First-principles data

gas-phase dissociative ionization e⁻ + SbH2(SMe) → SbH(SMe)⁺ + H + 2 e⁻; B2GP-PLYP-D3(BJ)//ωB97X-D3(BJ) (remark: not checked against measurements); thermodynamic threshold (T = 0 K) 9.92 eV
gas-phase dissociative electron attachment e⁻ + IrCp(PF3) → IrCp + PF3⁻; PBE0-D3(BJ)//ωB97X-D3(BJ) (remark: not checked against measurements; a ground state's spin is unsure); thermodynamic threshold (T = 0 K) 3.15 eV
the gas-phase dissociative ionization e⁻ + TiCl2(NMe2) → TiCl2 + NMe2⁺ + 2 e⁻; ωB97M-V//ωB97X-D3(BJ) (remark: not checked against measurements; unsure, as CCSD(T) disagrees; a ground state's spin is unsure; the ion is taken intact, though it has a lower isomer); thermodynamic threshold (T = 0 K) 12.17 eV
gas-phase dissociative ionization e⁻ + Sn(iPr)(NMe2)3 → Sn(NMe2)3 + iPr⁺ + 2 e⁻; r2SCAN-D4//ωB97X-D3(BJ) (remark: not checked against measurements); thermodynamic threshold (T = 0 K) 9.24 eV